DFT results

Within r2SCAN+rVV10, anti-Th3P4-type Bi3La4 is found to have a mean Bader atomic volume of lanthanum of 26.8 Å³ and a mean Bader atomic volume of bismuth of 44.2 Å³. Within r2SCAN+rVV10, Ba2AgSb2 (C2/m) is found to have a mean Bader atomic volume of barium of 29.8 Å³, a mean Bader atomic volume of silver of 27.1 Å³ and a mean Bader atomic volume of antimony of 43.2 Å³. Within r2SCAN, CaPaAsO2 (I4mm) is found to have a mean Bader atomic volume of calcium of 12.7 Å³, a mean Bader atomic volume of protactinium of 17.8 Å³, a mean Bader atomic volume of arsenic of 33.1 Å³ and a mean Bader atomic volume of oxygen of 12.2 Å³. Ba2CdGe2O7 (P-42_1m) was studied in r2SCAN, where its mean Bader atomic volume of barium equals 25.5 Å³, its mean Bader atomic volume of cadmium equals 17.9 Å³, its mean Bader atomic volume of germanium equals 8.6 Å³ and its mean Bader atomic volume of oxygen equals 17.2 Å³. BaCuGdTe3 (Cmcm) was studied in r2SCAN+rVV10, where its mean Bader atomic volume of barium equals 28.1 Å³, its mean Bader atomic volume of gadolinium equals 18.3 Å³, its mean Bader atomic volume of copper equals 16.4 Å³ and its mean Bader atomic volume of tellurium equals 41.4 Å³. Within r2SCAN, Pr2AuP2O (C2/m) is found to have a mean Bader atomic volume of praseodymium of 19.0 Å³, a mean Bader atomic volume of gold of 24.3 Å³, a mean Bader atomic volume of phosphorus of 23.8 Å³ and a mean Bader atomic volume of oxygen of 14.0 Å³. Within r2SCAN, Ag4La5Ni (P4/mmm) is found to have a mean Bader atomic volume of lanthanum of 24.4 Å³, a mean Bader atomic volume of nickel of 23.8 Å³ and a mean Bader atomic volume of silver of 29.8 Å³. F6FrHgNa (P312) was studied in r2SCAN, where its mean Bader atomic volume of francium equals 42.3 Å³, its mean Bader atomic volume of sodium equals 8.4 Å³, its mean Bader atomic volume of mercury equals 14.3 Å³ and its mean Bader atomic volume of fluorine equals 18.0 Å³. Within r2SCAN, NASICON-type O12P3RbTi2 is found to have a mean Bader atomic volume of rubidium of 25.1 Å³, a mean Bader atomic volume of titanium of 6.8 Å³, a mean Bader atomic volume of phosphorus of 2.7 Å³ and a mean Bader atomic volume of oxygen of 15.6 Å³. Within r2SCAN+rVV10, C17H19ClN2O (P-1) is found to have a mean Bader atomic volume of carbon of 9.6 Å³, a mean Bader atomic volume of hydrogen of 6.6 Å³, a mean Bader atomic volume of oxygen of 16.4 Å³, a mean Bader atomic volume of nitrogen of 12.7 Å³ and a mean Bader atomic volume of chlorine of 31.2 Å³. Within r2SCAN, MgNi9In2 (R-3m) is found to have a mean Bader atomic volume of magnesium of 5.9 Å³, a mean Bader atomic volume of nickel of 13.0 Å³ and a mean Bader atomic volume of indium of 16.2 Å³. Ca2Ta2O7 (Cmcm) was studied in r2SCAN, where its mean Bader atomic volume of calcium equals 12.6 Å³, its mean Bader atomic volume of tantalum equals 9.0 Å³ and its mean Bader atomic volume of oxygen equals 14.7 Å³. Within r2SCAN+rVV10, Ag4BrCl2I (I-4) is found to have a mean Bader atomic volume of silver of 24.4 Å³, a mean Bader atomic volume of iodine of 42.7 Å³, a mean Bader atomic volume of bromine of 34.2 Å³ and a mean Bader atomic volume of chlorine of 28.2 Å³. Cu5In2Mg (P4/mmm) was studied in r2SCAN, where its mean Bader atomic volume of magnesium equals 5.6 Å³, its mean Bader atomic volume of copper equals 14.9 Å³ and its mean Bader atomic volume of indium equals 18.8 Å³. Within r2SCAN+rVV10, LiRbSe2Sn (C2/m) is found to have a mean Bader atomic volume of rubidium of 29.3 Å³, a mean Bader atomic volume of lithium of 3.6 Å³, a mean Bader atomic volume of tin of 29.5 Å³ and a mean Bader atomic volume of selenium of 41.0 Å³. Within r2SCAN, Ge3Ni7 (C2/m) is found to have a mean Bader atomic volume of nickel of 10.8 Å³ and a mean Bader atomic volume of germanium of 12.5 Å³. Bi4As3Te (Pm) was studied in r2SCAN+rVV10, where its mean Bader atomic volume of bismuth equals 28.5 Å³, its mean Bader atomic volume of arsenic equals 28.2 Å³ and its mean Bader atomic volume of tellurium equals 35.2 Å³. MgPt2Sn2 (Pmmn) was studied in r2SCAN, where its mean Bader atomic volume of magnesium equals 5.8 Å³, its mean Bader atomic volume of platinum equals 25.9 Å³ and its mean Bader atomic volume of tin equals 20.5 Å³. Within r2SCAN+U+rVV10, Br6MnV2 (C2/m) is found to have a mean Bader atomic volume of manganese of 12.0 Å³, a mean Bader atomic volume of vanadium of 12.1 Å³ and a mean Bader atomic volume of bromine of 33.0 Å³. Within r2SCAN, TbPd2Sn (Fm-3m) is found to have a mean Bader atomic volume of terbium of 15.4 Å³, a mean Bader atomic volume of palladium of 20.3 Å³ and a mean Bader atomic volume of tin of 21.1 Å³. Within r2SCAN, F6MgRb4 (R-3c) is found to have a mean Bader atomic volume of rubidium of 25.5 Å³, a mean Bader atomic volume of magnesium of 4.6 Å³ and a mean Bader atomic volume of fluorine of 16.2 Å³. N2SrTh (R-3m) was studied in r2SCAN, where its mean Bader atomic volume of strontium equals 18.0 Å³, its mean Bader atomic volume of thorium equals 19.4 Å³ and its mean Bader atomic volume of nitrogen equals 17.9 Å³. Within r2SCAN+rVV10, Au2BaBiSb (P4/nmm) is found to have a mean Bader atomic volume of barium of 27.5 Å³, a mean Bader atomic volume of gold of 26.9 Å³, a mean Bader atomic volume of bismuth of 29.7 Å³ and a mean Bader atomic volume of antimony of 25.9 Å³. GaRhSr (P4/nmm) was studied in r2SCAN, where its mean Bader atomic volume of strontium equals 22.7 Å³, its mean Bader atomic volume of rhodium equals 21.4 Å³ and its mean Bader atomic volume of gallium equals 27.7 Å³.